Calculated properties

With HSE06 + SOC, we obtain for the gallium dopant occupying germanium site 3, surrounded by 5 Ti, 1 Ge and 1 Si, in the film of an a-Ti0.50(Si,Ge)0.50-on-Si0.5Ge0.5 contact (sample 13) an energy of segregation from the bulk of -0.65 eV and an electron Schottky barrier shift ΔφBn of 0.045 eV.

Calculations on P_Si at the a-Ti0.50(Si,Ge)0.50/Si0.5Ge0.5 contact (sample 4, plane 1, site 1, neighbors: 2 Ti, 1 Ge, 3 Si) with r2SCAN (our DFT code, on VASP's structure) yield an energy of segregation from the bulk of -0.83 eV and an electron Schottky barrier shift ΔφBn of -0.063 eV.

With HSE06 + SOC, we obtain for In for Si in the film (site 10, with 5 Ti and 3 Si as neighbours) at a contact of amorphous Ti0.50Si0.50 on Si, wide sample 6 an energy of segregation from the bulk of -0.92 eV and an electron Schottky barrier shift ΔφBn of -0.002 eV.

Calculations on B for Si in the film (site 4, with 3 Ti, 2 Ge and 2 Si as neighbours) at a contact of amorphous Ti0.50(Si,Ge)0.50 on Si0.5Ge0.5, sample 4 with r2SCAN (VASP, relaxed) yield an energy of segregation from the bulk of -0.52 eV, an electron Schottky barrier shift ΔφBn of -0.067 eV and a dopant-induced volume change of -2.55 Å³.

With r2SCAN (VASP, unrelaxed), we obtain for Sb for Si in plane 3 (site 3, with 4 Si as neighbours) at a contact of amorphous Ni0.50Si0.50 on Si, sample 4 an energy of segregation from the bulk of -0.77 eV and an electron Schottky barrier shift ΔφBn of -0.791 eV.

With HSE06 (VASP, unrelaxed, k points: 2), we obtain for the sulfur atom replacing silicon at film site 1, with 2 titanium and 2 silicon neighbours, in wide sample 9 of an amorphous Ti0.50Si0.50 contact to silicon an energy of segregation from the bulk of -1.80 eV and an electron Schottky barrier shift ΔφBn of -0.084 eV.

Calculations on the carbon dopant occupying void site 2, next to 1 Ti, in the amorphous Ti0.50Si0.50 layer of a contact to silicon (sample 4) with r2SCAN (VASP, relaxed, cutoff ev: 500) yield an energy of segregation from the bulk of -1.04 eV, an electron Schottky barrier shift ΔφBn of 0.188 eV and a dopant-induced volume change of 13.0 Å³.

With r2SCAN (VASP, relaxed, k points: 4), we obtain for Al for Ge in plane 2 (site 4, with 1 Ti, 3 Ge and 1 Si as neighbours) at a contact of amorphous Ti0.33(Si,Ge)0.67 on Si0.5Ge0.5, sample 4 an energy of segregation from the bulk of -0.89 eV, an electron Schottky barrier shift ΔφBn of 0.280 eV and a dopant-induced volume change of -0.154 Å³.

With r2SCAN (our DFT code, on VASP's structure, k points: 4), we obtain for the Se dopant occupying void site 1, surrounded by 1 Ti, 4 Ge and 4 Si atoms, in the film of amorphous-Ti0.50(Si,Ge)0.50-on-Si0.5Ge0.5 contact sample 3 an energy of segregation from the bulk of -1.60 eV and an electron Schottky barrier shift ΔφBn of 0.092 eV.

Calculations on As for Ge in plane 1 (site 2, with 2 Ge and 2 Si as neighbours) at a contact of amorphous Ti0.50(Si,Ge)0.50 on Si0.5Ge0.5, sample 7 with r2SCAN (VASP, relaxed) yield an energy of segregation from the bulk of -0.58 eV, an electron Schottky barrier shift ΔφBn of -0.439 eV and a dopant-induced volume change of 0.715 Å³.

Calculations on the aluminum dopant at void site 1, surrounded by 2 Ti and 6 Si atoms, in an amorphous Ti0.50Si0.50 contact layer on silicon (wide sample 3) with r2SCAN (VASP, relaxed, k points: 3) yield an energy of segregation from the bulk of -0.57 eV, an electron Schottky barrier shift ΔφBn of 0.005 eV and a dopant-induced volume change of 18.5 Å³.

With r2SCAN (our DFT code, on VASP's structure, k points: 4, spin orbit: False), we obtain for Sn_Si at the a-Ti0.62(Si,Ge)0.38/Si0.5Ge0.5 contact (sample 3, plane 1, site 1, neighbors: 3 Ti, 2 Ge, 1 Si) an energy of segregation from the bulk of -0.37 eV and an electron Schottky barrier shift ΔφBn of -0.06 eV.